Simulation summary

Compound & Symmetry & Case & observed & Method & Result \\
\hline
CsY$_{2}$AgSe$_{4}$ & Cmcm & - & - & r2SCAN+rVV10 & net magnetic moment μ 0.00 μ_B/atom \\
LiTi$_{3}$CN$_{3}$ & Pm$\bar{3}$m & - & - & DFT-r2SCAN & calculated band gap E$_{g}$ 0.00 eV \\
NH$_{4}$Cd$_{2}$F$_{5}$ & Pmmn & - & - & r2SCAN+rVV10 & K$_{0}$ 71 GPa \\
SrPbS$_{2}$ & I4$_{1}$/amd & (100) face & - & r2SCAN+rVV10 & ionisation energy 4.45 eV \\
LaCu$_{11}$Ga & C2/m & - & - & DFT-r2SCAN & net magnetic moment μ 0.00 μ_B/atom \\
Mg7Br12 & R-3 & - & - & DFT-HSE06 & calculated smallest valence-to-conduction band separation at the same k-point 2.75 eV \\
CdTiO3 & R3c & - & CdTiO3 (phase not stated): band gap = 2.8 eV & DFT-HSE06 & calculated band gap E$_{g}$ 4.11 eV \\
Sc$_{2}$Fe$_{3}$Co & Cmcm & (110) face & - & DFT-r2SCAN & work function φ 3.46 eV \\
HfCoSi & Pnma & - & - & r2SCAN, from the Fermi surface & ⟨ħω_p⟩ 1.85 eV \\
LiAlO2 & I-42d & - & - & DFT-r2SCAN & net magnetic moment μ 0.00 μ_B/atom \\
Mg$_{7}$Zn$_{3}$Ni$_{5}$O$_{15}$ & Imm2 & - & - & DFT-HSE06 & maximum local magnetic moment 1.68 Bohr magnetons; magnetization 0.00 T \\
Hf6Pb4B3 & P-3m1 & - & - & DFT-r2SCAN & atomic volume 20.2 A^3/atom \\
CaScHf$_{2}$N$_{4}$ & Imma & (110) face & - & DFT-r2SCAN & E$_{surf}$ 1.31 J/m^2 \\
CrMnB$_{8}$ & P2/m & - & - & DFT-r2SCAN & calculated band gap E$_{g}$ 0.00 eV \\
KNa$_{2}$Th$_{2}$Mg$_{4}$P$_{4}$N$_{2}$Cl & I4/mmm & - & - & r2SCAN+rVV10 & ΔE$_{f}$ -1.30 eV atom⁻¹ \\
Ti$_{6}$Fe$_{7}$Al$_{16}$ & Fm$\bar{3}$m & (100) face & - & DFT-r2SCAN & E$_{surf}$ 1.95 J/m^2 \\
CaTaSbO6 & Pna21 & (210) surface & - & DFT-r2SCAN & E$_{surf}$ 1.17 J/m^2 \\
zirconium dialuminide (ZrAl$_{2}$) & I4$_{1}$/amd & - & ZrAl2 (P63/mmc): band gap = 0 eV (a metal, no gap) & DFT-r2SCAN & calculated band gap E$_{g}$ 0.00 eV \\
Sc$_{2}$Zr$_{7}$N$_{10}$ & Cmcm & - & - & DFT-r2SCAN & shear modulus 143 GPa; Young's modulus E 359 GPa \\
ordered K$_{0.5}$Na$_{0.5}$Si & I4$_{1}$/acd & - & - & DD-r2SCANH & calculated band gap E$_{g}$ 1.62 eV \\
Sc$_{2}$Ti$_{4}$N$_{5}$ & C2/m & - & - & DFT-r2SCAN & ΔE$_{f}$ -1.89 eV atom⁻¹ \\
ordered SrTe$_{0.4}$S$_{0.6}$ & P$\bar{3}$m1 & - & - & r2SCAN+rVV10 & atomic volume 31.0 A^3/atom \\
WTc$_{2}$Si & Cm & - & - & DFT-r2SCAN & D$_{calc}$ 11.82 g/cc; energy relative to the most stable decomposition products 306 meV/atom; cohesion energy 6.30 eV atom⁻¹; total density of states (TDOS) at E$_{F}$ 0.72 per eV per atom \\
KGdF$_{4}$ & Pnma & - & - & PBEsol, at the ground state's structure & estimated E$_{C}$ − E_5d(Ce³⁺) 0.56 eV \\